DFT results

Si [Fd3̄m, #227], interstitial Cr at the 90° Shockley partial, Burgers vector 1/6⟨112⟩, line along ⟨110⟩, glide plane (111), core structure: glide set, with the single-period reconstruction, one defect per 15.4 Å of line
functional: r2SCAN
distance from Cr to its nearest atom (in the bulk, charge +1): 2.47 Å
Löwdin charge of Cr (in the bulk, charge +1): 0.72 e
Hirshfeld moment of Cr (in the bulk, charge +1): 3.52 μB

Ir [Fm3̄m, #225], Cr on Ir's site at the 1/2⟨110⟩ edge dislocation, Burgers vector 1/2⟨110⟩, line along ⟨112⟩, glide plane (111), one defect per 9.4 Å of line
functional: PBEsol
distance from Cr to its nearest atom (in the bulk): 2.67 Å
Löwdin charge of Cr (in the bulk): 0.29 e

Al [Fm3̄m, #225], Cr on Al's site at the top of the slip by 1/6[11-2] on (111)
functional: r2SCAN
distance from Cr to its nearest atom (on the site nearest the fault plane): 2.738 Å
distance from Cr to its nearest atom (far from the fault): 2.78 Å
relaxation volume (far from the fault): -3.3 Å³

Cu [Fm3̄m, #225], Cr on Cu's site at the 1/2⟨110⟩ edge dislocation, Burgers vector 1/2⟨110⟩, line along ⟨112⟩, glide plane (111), one defect per 8.7 Å of line
functional: PBEsol
distance from Cr to its nearest atom (at the core): 2.48 Å
Löwdin charge of Cr (at the core): 0.08 e
Hirshfeld moment of Cr (at the core): 3.07 μB
distance of its best site from the core's centre: 4.3 Å
excess Voronoi volume of its best site in the clean core: 5.9 %